Simulation summary

Q: What does PBEsol give for PbHg2TeSSe (P2_1)?
A: The theoretical bandgap is 1.0 eV.

Task: estimate the vdW-DF3-opt1 result for AsSI (P21/m).
Answer: directional harmonic mean hole mass ⟨1/m_h*⟩⁻¹ 0.655 m0

Q: What does HISS give for AlGa3P3As (R3m)?
A: The theoretical bandgap is 2.4 eV.

Q: What does SevenNet-0 (machine-learned potential) give for Zn5MgS6 (C2/m)?
A: The formation energy per atom is -0.7 eV per atom.

Task: estimate the PET-OMat-S (machine-learned potential) result for BaMg6In2 (P4/mmm).
Answer: formation energy per atom -0.2 eV per atom

Q: What does LDA (VWN) give for Ag3AuS2 (R32)?
A: The theoretical bandgap is 1.0 eV.

Task: estimate the revTPSS result for Al4Se3SCl4 (P1) (remark: doubtful: it includes the strain energy of another functional's geometry).
Answer: excess enthalpy over a mechanical mixture of C2/m AlSCl and C2/m AlSeCl 1.141 meV per atom

Q: What does r2SCAN give for HfYB4 (Pmmm)?
A: The theoretical bandgap is 0.0 eV.

Task: estimate the PBEsol result for InGa3AlSb5 (R3m) ((0001)-plane biaxial strain: +2%, cell clamped out of plane) (remark: without LO-TO splitting).
Answer: maximum zone-center phonon frequency (no LO-TO splitting) 304 cm⁻¹

Q: What does HSE06 give for Zn2BiSbO6 (R-3)?
A: The ρ is 7.070 g/cc, the average nearest-neighbor distance is 2.020 Å, the cell parameter a is 5.320 Å, the cell parameter along the c axis is 16.03 Å and the average Zn-site bond length (6 nearest neighbors) is 2.183 Å.

Q: What does PBEsol give for NbZn2 (P6/mmm)?
A: The bulk resistivity at room temperature is 33 μΩ-cm.

Q: What does MACE-MPA-0 (machine-learned potential) give for BeMg3S4 (I-42m)?
A: The atomic volume is 21 Å³/atom.

Task: estimate the r2SCAN result for MgCdZnS3 (Cm).
Answer: theoretical bandgap 2.6 eV

Task: estimate the PET-OMAD-S (machine-learned potential) result for Ga2Al4P3As3 (P3m1).
Answer: lowest ω_opt(Γ) (< 0 if imaginary) 42.85 cm⁻¹

Q: What does HISS+SOC give for Zn3AgCu2 (P4/mmm) (remark: doubtful: it relaxed to a cell whose proportions differ from the given one's by over 8%)?
A: The density of states within about 0.2 eV of the Fermi energy is 0.213 states/eV per atom.

Q: What does PET-OMAD-S+D3(BJ) (machine-learned potential) give for CuF3 (R-3c) (biaxially strained by -2.4% in the (10-10) plane)?
A: The atomic volume is 11 Å³/atom.

Task: estimate the r²SCAN+rVV10 result for TiSnTaS6 (P3m1) (remark: without LO-TO splitting).
Answer: maximum zone-center phonon frequency (no LO-TO splitting) 391 cm⁻¹

Task: estimate the HSE06 result for YNbO4 (P2/c).
Answer: theoretical bandgap 5.0 eV
When YNbO4 (C2/c) is measured, the band gap is 4.1 eV.

Task: estimate the LDA result for theta-Al2O3 (C2/m) (-2% biaxial strain in the (001) plane).
Answer: E(ε) − E(0) 9.035 meV per atom and average in-plane normal stress (+ tensile, − compressive) -7.285 GPa

Task: estimate the r2SCAN result for ZnIn3AsTe4 (P1).
Answer: theoretical minimum vertical band gap 1.114 eV

Q: What does r2SCAN give for Na2TaBiO6 (R3) (biaxially strained by -1.6% in the (0001) plane)?
A: The E(ε) − E(0) is 4.770 meV per atom and the average in-plane normal stress (+ tensile, − compressive) is -3.915 GPa.

Task: estimate the SevenNet-l3i5 (machine-learned potential) result for NbPdGe (I4mm) (remark: doubtful: it relaxed to a cell whose proportions differ from the given one's by over 8%; without LO-TO splitting).
Answer: maximum zone-center phonon frequency (no LO-TO splitting) 244 cm⁻¹

Q: What does r²SCAN+SOC give for SrPb5Se6 (C2/m)?
A: The formation energy per atom is -0.9 eV per atom.

Q: What does r2SCAN give for InAlB2N4 (Pm)?
A: The average electron effective mass is 0.37 m0.